Computed values

the aqueous cleavage of the Si-N bond of Si(NHSiH3)2(NH2)-NHSiH3 (a cluster model of silicon nitride) by F⁻ with NH4⁺, 3 further explicit waters, etchant at 1 mol/L, its parts already together, associative path by r2SCAN-D4/SMD//B3LYP-D4 (remark: this method missed its lab check; probably overstates the barrier, as another protonated group would leave first; ωB97M-V's Si-N barriers are far below those from measured etch rates) → maximum Gibbs energy rise from the reactants or any minimum to a later transition state at 25 °C 47.8 kJ mol⁻¹, common logarithm of the transition-state theory (TST) rate per bond per second with 1 molar pre-associated etchant at 25 °C 4.4
BF₂-OSi(OH)₃ + H₂F₃⁻ reaction in water (B–O cleavage, borosilicate glass cluster model), 1 M etchant, 3 more waters treated explicitly, associative channel by PBE0-D3(BJ)/SMD//B3LYP-D4 (remark: this method missed its lab check) → Gibbs energy of activation at 25 °C taken as the largest increase from the reactants or any preceding minimum on or off the reaction path 89.4 kJ mol⁻¹, log₁₀(k_TST/s⁻¹) per bond (25 °C, [etchant] = 1 M) -2.9
acidic Zr–O hydrolysis (cluster: Zr(OH)₃-OZr(OH)₃, model for: ZrO₂, etchant: aq. H₃O⁺), microsolvated by 4 additional H2O, c(etchant) = 1 mol/L, bond hydrolysis by ωB97M-V/C-PCM//B3LYP-D4 (remark: this method missed its lab check; the metal has fewer neighbors than in many solids, so may react far more easily than its film; the metal may hold too few waters; ωB97M-V's barriers on metals are below measured ones; forms with a further bridge, which can be much lower, were left out) → maximum Gibbs energy rise from the reactants or any minimum to a later transition state at 25 °C 64.8 kJ mol⁻¹, log₁₀(k_TST/s⁻¹) per bond (25 °C, [etchant] = 1 M) 1.4
breaking of the Zr-O bond in a cluster model of ZrO₂, Zr(OH)₂F-OZr(OH)₃, on reaction with HF₂⁻ in the aqueous phase, +3 explicit H₂O, c(etchant) = 1 mol/L, metal first coordinates the entering group, alternative to the most favorable path found by PBE0-D3(BJ)/SMD//B3LYP-D4 (remark: this method missed its lab check; the metal has fewer neighbors than in many solids, so may react far more easily than its film; the metal may hold too few waters; ωB97M-V's barriers on metals are below measured ones; forms with a further bridge, which can be much lower, were left out) → maximum Gibbs energy rise from the reactants or any minimum to a later transition state at 25 °C 51.3 kJ mol⁻¹
H₃PO₄-promoted aqueous-phase hydrolysis of the Ge-Si linkage in the GeH₂(OH)-SiH₃ cluster representing SiGe, direct mechanism with no adduct intermediate, 3 additional explicit waters, etchant concentration 1 mol/L by PBE0-D3(BJ)/SMD//B3LYP-D4 (remark: this method missed its lab check; ωB97M-V's barriers for Ge and SiGe are far above those from measured etch rates) → maximum Gibbs energy rise from the reactants or any minimum to a later transition state at 25 °C 161.9 kJ mol⁻¹, log₁₀(k_TST/s⁻¹) per bond (25 °C, [etchant] = 1 M) -15.6
breaking of the Hf-O bond in a cluster model of HfO₂, Hf(OH)₃-OHf(OH)₃, on reaction with HF₂⁻ in the aqueous phase, 6 additional explicit water molecules, 1 M etchant, pathway in which the metal first binds the incoming group by ωB97M-V/SMD//B3LYP-D4 (remark: this method missed its lab check; the metal has fewer neighbors than in many solids, so may react far more easily than its film; the metal may hold too few waters; ωB97M-V's barriers on metals are below measured ones; forms with a further bridge, which can be much lower, were left out) → maximum Gibbs energy rise from the reactants or any minimum to a later transition state at 25 °C 55.8 kJ mol⁻¹, log₁₀(k_TST/s⁻¹) per bond (25 °C, [etchant] = 1 M) 3.0
Si-Cl cleavage reaction between the OH⁻ anion and halogen-etched silicon in aqueous media (cluster model: Si(SiH₃)₃-Cl), 4 additional explicit water molecules, 1 M etchant, direct pathway without an adduct, not the lowest path found by PBE0-D3(BJ)/SMD//B3LYP-D4 (remark: this method missed its lab check; rough, as a constrained structure stands in for a saddle) → maximum Gibbs energy rise from the reactants or any minimum to a later transition state at 25 °C 37.5 kJ mol⁻¹
Si–C bond breaking by HF₂⁻ ions in aqueous solution for SiF₃–C₂H₅, a cluster model of an unexposed or plasma-treated low-k dielectric film, microsolvated by 3 extra waters, 1 mol/L etchant, associative route, not the most favorable path found by ωB97M-V/C-PCM//B3LYP-D4 (remark: this method missed its lab check) → maximum Gibbs energy rise from the reactants or any minimum to a later transition state at 25 °C 129.8 kJ mol⁻¹
Si-O bond breaking by H2O in the water-solvated Si(OH)₂F-OSiH₃ cluster model of SiO₂, extra explicit H2O: 2, medium: pure water, mechanism: associative by ωB97M-V/SMD//B3LYP-D4 (remark: this method missed its lab check) → maximum Gibbs energy rise from the reactants or any minimum to a later transition state at 25 °C 62.2 kJ mol⁻¹, log10 k (Eyring, per bond, k in s⁻¹, 25 °C, pure water) 1.9
wet-etch scission of the Si-O linkage of the low-k or silane-monolayer model cluster Si(C(CH₃)₃)(OH)₂-OSiH₃ by HF in the presence of H₃O⁺, 3 additional explicit water molecules, 1 M preassociated etchant, associative pathway by ωB97M-V/C-PCM//B3LYP-D4 (remark: this method missed its lab check) → maximum Gibbs energy rise from the reactants or any minimum to a later transition state at 25 °C 74.6 kJ mol⁻¹, common logarithm of the transition-state theory (TST) rate per bond per second with 1 molar pre-associated etchant at 25 °C -0.3
acidic Ta–O hydrolysis (cluster: TaO(OH)₂-OTaO(OH)₂, model for: Ta₂O₅, etchant: aq. H₃O⁺), microsolvated by 6 additional H2O, c(etchant) = 1 mol/L, bond hydrolysis by r2SCAN-D4/SMD//B3LYP-D4 (remark: this method missed its lab check; the metal has fewer neighbors than in many solids, so may react far more easily than its film; the metal may hold too few waters; ωB97M-V's barriers on metals are below measured ones; forms with a further bridge, which can be much lower, were left out) → maximum Gibbs energy rise from the reactants or any minimum to a later transition state at 25 °C 65.5 kJ mol⁻¹, log₁₀(k_TST/s⁻¹) per bond (25 °C, [etchant] = 1 M) 1.3
the aqueous cleavage of the Ti-N bond of TiF3-NHTi(OH)3 (a cluster model of the oxidised surface of a nitride of Ti) by acid hydrolysis with H3O⁺, 3 further explicit waters, etchant at 1 mol/L, hydrolysis by ωB97M-V/C-PCM//B3LYP-D4 (remark: this method missed its lab check; the metal has fewer neighbors than in many solids, so may react far more easily than its film; the metal may hold too few waters; ωB97M-V's barriers on metals are below measured ones; forms with a further bridge, which can be much lower, were left out) → maximum Gibbs energy rise from the reactants or any minimum to a later transition state at 25 °C 41.2 kJ mol⁻¹, log₁₀(k_TST/s⁻¹) per bond (25 °C, [etchant] = 1 M) 5.6
the aqueous cleavage of the Si-C bond of Si(OH)2-CH2 in the ring Si(OH)2CH2(SiH2CH2) (a cluster model of SiC or SiCO) by acid hydrolysis with H3O⁺, 3 further explicit waters, etchant at 1 mol/L, direct path with no adduct by ωB97M-V/SMD//B3LYP-D4 (remark: this method missed its lab check; probably too high, as the hydronium must stay beside the bond) → maximum Gibbs energy rise from the reactants or any minimum to a later transition state at 25 °C 115.4 kJ mol⁻¹, log₁₀(k_TST/s⁻¹) per bond (25 °C, [etchant] = 1 M) -7.4, Eyring log(k2/M⁻¹ s⁻¹) per bond at 25 °C and infinite dilution -7.4
acid hydrolysis of the Ge–O bond in Ge(OH)₃-OSiH₃ (a cluster model of SiGe oxide) with aqueous H₃O⁺, etchant at 1 mol/L, no additional explicit waters, associative path by ωB97M-V/C-PCM//B3LYP-D4 (remark: this method missed its lab check; with so few waters the barrier may be far off) → maximum Gibbs energy rise from the reactants or any minimum to a later transition state at 25 °C 46.7 kJ mol⁻¹, log₁₀(k_TST/s⁻¹) per bond (25 °C, [etchant] = 1 M) 4.6
Si–N bond-breaking reaction of the SiCN model cluster Si(CH₃)(NH₂)₂-NHSiH₃ with HO₂⁻ (O–O bond retained) in water, microsolvated by 3 extra waters, 1 mol/L etchant, associative route, not the most favorable path found by ωB97M-V/SMD//B3LYP-D4 (remark: this method missed its lab check; ωB97M-V's Si-N barriers are far below those from measured etch rates) → maximum Gibbs energy rise from the reactants or any minimum to a later transition state at 25 °C 69.1 kJ mol⁻¹
Si(NH₂)₃-H cluster modelling H-rich nitride or polysilazane, with its Si-H bond oxidized by H₂O₂ in aqueous solution, 3 additional explicit waters, etchant concentration 1 mol L⁻¹, via a stepwise oxidation mechanism, not the lowest route located by LC-ωPBE-D3(BJ)/SMD//B3LYP-D4 (remark: this method missed its lab check; the vibrations don't confirm a saddle) → maximum Gibbs energy rise from the reactants or any minimum to a later transition state at 25 °C 123.8 kJ mol⁻¹
aqueous silicon–hydrogen bond oxidation in the Si(SiH₃)₃–H cluster model of Si with H₂O₂ as the oxidizer, explicit solvation by 2 further H2O, 1 mol/L etchant, a pathway other than the lowest identified, oxidation proceeding in one step by PBE0-D3(BJ)/SMD//B3LYP-D4 (remark: this method missed its lab check; a closed shell was kept, though an open one is lower) → maximum Gibbs energy rise from the reactants or any minimum to a later transition state at 25 °C 137.1 kJ mol⁻¹
the aqueous oxidation of the Si-Ge bond of SiH2(OH)-GeH3 (a cluster model of SiGe) by peracetic acid with HF, 3 further explicit waters, etchant at 1 mol/L, its parts already together, an alternative to the lowest path found, multistep oxidation by PBE0-D3(BJ)/SMD//B3LYP-D4 (remark: this method missed its lab check; ωB97M-V's barriers for Ge and SiGe are far above those from measured etch rates) → maximum Gibbs energy rise from the reactants or any minimum to a later transition state at 25 °C 80.3 kJ mol⁻¹
hydrolytic cleavage of the Si-C bond in aqueous Si(OH)₃-CH₃ (a cluster representing a low-k OSG dielectric), 1 further explicit water, in pure water, an alternative to the lowest path found, dissociative path by DLPNO-CCSD(T)/CBS//B3LYP-D4 plus ωB97M-V/SMD solvation (remark: this method missed its lab check; rough, as a constrained structure stands in for a saddle) → maximum Gibbs energy rise from the reactants or any minimum to a later transition state at 25 °C 235.1 kJ mol⁻¹
the aqueous cleavage of the Si-Si bond of SiH3-SiH3 (a cluster model of silicon) by HF2⁻, 6 further explicit waters, etchant at 1 mol/L, direct path with no adduct by ωB97M-V/C-PCM//B3LYP-D4 (remark: this method missed its lab check) → maximum Gibbs energy rise from the reactants or any minimum to a later transition state at 25 °C 106.6 kJ mol⁻¹, log₁₀(k_TST/s⁻¹) per bond (25 °C, [etchant] = 1 M) -5.9
H₃PO₄-promoted aqueous-phase hydrolysis of the Si-Ge linkage in the SiH(GeH₃)₂-GeH₃ cluster representing SiGe, direct mechanism with no adduct intermediate, 3 additional explicit waters, etchant concentration 1 mol/L by ωB97M-V/C-PCM//B3LYP-D4 (remark: this method missed its lab check; ωB97M-V's barriers for Ge and SiGe are far above those from measured etch rates) → maximum Gibbs energy rise from the reactants or any minimum to a later transition state at 25 °C 139.5 kJ mol⁻¹, log₁₀(k_TST/s⁻¹) per bond (25 °C, [etchant] = 1 M) -11.6
HO₂⁻-driven Si-O bond cleavage in water of the low-k OSG cluster model Si(CH₃)₂(OH)-OSiH₃, with HO₂⁻ keeping its O-O bond, 1 M etchant, 3 more waters treated explicitly, associative channel by LC-ωPBE-D3(BJ)/SMD//B3LYP-D4 (remark: this method missed its lab check) → maximum Gibbs energy rise from the reactants or any minimum to a later transition state at 25 °C 64.5 kJ mol⁻¹, log₁₀(k_TST/s⁻¹) per bond (25 °C, [etchant] = 1 M) 1.5
the aqueous cleavage of the Ti-N bond of TiF3-NH2 (a cluster model of the oxidised surface of a nitride of Ti) by water, 3 further explicit waters, in pure water, hydrolysis by r2SCAN-D4/SMD//B3LYP-D4 (remark: this method missed its lab check; the metal has fewer neighbors than in many solids, so may react far more easily than its film; the metal may hold too few waters; ωB97M-V's barriers on metals are below measured ones) → maximum Gibbs energy rise from the reactants or any minimum to a later transition state at 25 °C 46.0 kJ mol⁻¹, log10 k (Eyring, per bond, k in s⁻¹, 25 °C, pure water) 4.7
the aqueous cleavage of the Ti-N bond of Ti(OH)3-NH2 (a cluster model of the oxidised surface of a nitride of Ti) by H3PO4, 3 further explicit waters, etchant at 1 mol/L, a path on which the metal first binds the new group by PBE0-D3(BJ)/SMD//B3LYP-D4 (remark: this method missed its lab check; the metal has fewer neighbors than in many solids, so may react far more easily than its film; the metal may hold too few waters; ωB97M-V's barriers on metals are below measured ones) → maximum Gibbs energy rise from the reactants or any minimum to a later transition state at 25 °C 48.4 kJ mol⁻¹, log₁₀(k_TST/s⁻¹) per bond (25 °C, [etchant] = 1 M) 4.3
Si–O bond-breaking reaction of the HF₂⁻ anion with the gallium silicate cluster SiF₃-OGa(OH)₂(H₂O) in water, microsolvated by 3 extra waters, 1 mol/L etchant, associative route, not the most favorable path found by r2SCAN-D4/SMD//B3LYP-D4 (remark: this method missed its lab check; the metal has fewer neighbors than in many solids, so may react far more easily than its film; the metal may hold too few waters; forms with a further bridge, which can be much lower, were left out) → maximum Gibbs energy rise from the reactants or any minimum to a later transition state at 25 °C 45.3 kJ mol⁻¹
the aqueous cleavage of the Al-O bond of Al(OH)2(H2O)-OSi(OH)3 (a cluster model of a silicate of Al) by acid hydrolysis with H3O⁺, 3 further explicit waters, etchant at 1 mol/L, hydrolysis by ωB97M-V/C-PCM//B3LYP-D4 (remark: this method missed its lab check; the metal has fewer neighbors than in many solids, so may react far more easily than its film; the metal may hold too few waters; ωB97M-V's barriers on metals are below measured ones; forms with a further bridge, which can be much lower, were left out) → maximum Gibbs energy rise from the reactants or any minimum to a later transition state at 25 °C 55.8 kJ mol⁻¹, log₁₀(k_TST/s⁻¹) per bond (25 °C, [etchant] = 1 M) 3.0
the aqueous cleavage of the Ge-O bond of Ge(OH)F2-OSiH3 (a cluster model of SiGe's oxide) by water, 3 further explicit waters, in pure water, an alternative to the lowest path found, associative path by r2SCAN-D4/SMD//B3LYP-D4 (remark: this method missed its lab check; rough, as a constrained structure stands in for a saddle) → maximum Gibbs energy rise from the reactants or any minimum to a later transition state at 25 °C 37.3 kJ mol⁻¹
aqueous-phase scission of the silicon–germanium bond in SiF₃-Ge(SiH₃)₃ (a molecular model for SiGe) by the F⁻ ion, microsolvated by 3 extra waters, 1 mol/L etchant, associative route, not the most favorable path found by ωB97M-V/C-PCM//B3LYP-D4 (remark: this method missed its lab check; rough, as a constrained structure stands in for a saddle; ωB97M-V's barriers for Ge and SiGe are far above those from measured etch rates) → maximum Gibbs energy rise from the reactants or any minimum to a later transition state at 25 °C 36.2 kJ mol⁻¹
Si-O bond breaking by H2O in the water-solvated SiF₃-OSiH₃ cluster model of SiO₂, extra explicit H2O: 6, medium: pure water, mechanism: associative by ωB97M-V/C-PCM//B3LYP-D4 (remark: this method missed its lab check; rough, as its top isn't a saddle) → Gibbs energy of activation at 25 °C taken as the largest increase from the reactants or any preceding minimum on or off the reaction path 33.6 kJ mol⁻¹, log10 k (Eyring, per bond, k in s⁻¹, 25 °C, pure water) 6.9
aqueous Ge–H oxidation of germanium, modeled as a Ge(GeH₃)(OH)₂-H cluster, with H₂O₂ as the oxidant, explicit solvation by 3 further H2O, 1 mol/L etchant, a pathway other than the lowest identified, oxidation proceeding in one step by ωB97M-V/SMD//B3LYP-D4 (remark: this method missed its lab check; probably too high, as this functional overestimates saddles with a long O-O bond; ωB97M-V's barriers for Ge and SiGe are far above those from measured etch rates) → maximum Gibbs energy rise from the reactants or any minimum to a later transition state at 25 °C 161.9 kJ mol⁻¹
aqueous-phase scission of the aluminum–phosphorus bond in AlCl₂(H₂O)-PH₂ (a molecular model for AlP) by H₃PO₄, 3 additional explicit water molecules, 1 M etchant, pathway in which the metal first binds the incoming group by ωB97M-V/SMD//B3LYP-D4 (remark: this method missed its lab check; the vibrations don't confirm a saddle; the metal has fewer neighbors than in many solids, so may react far more easily than its film; the metal may hold too few waters; ωB97M-V's barriers on metals are below measured ones) → maximum Gibbs energy rise from the reactants or any minimum to a later transition state at 25 °C 43.8 kJ mol⁻¹, log₁₀(k_TST/s⁻¹) per bond (25 °C, [etchant] = 1 M) 5.1
the aqueous cleavage of the Hf-O bond of Hf(OH)3-OZr(OH)3 (a cluster model of doped or mixed HfO2) by H3PO4, 3 further explicit waters, etchant at 1 mol/L, a path on which the metal first binds the new group by ωB97M-V/SMD//B3LYP-D4 (remark: this method missed its lab check; the metal has fewer neighbors than in many solids, so may react far more easily than its film; the metal may hold too few waters; ωB97M-V's barriers on metals are below measured ones; forms with a further bridge, which can be much lower, were left out) → Gibbs energy of activation at 25 °C taken as the largest increase from the reactants or any preceding minimum on or off the reaction path 59.0 kJ mol⁻¹, log₁₀(k_TST/s⁻¹) per bond (25 °C, [etchant] = 1 M) 2.5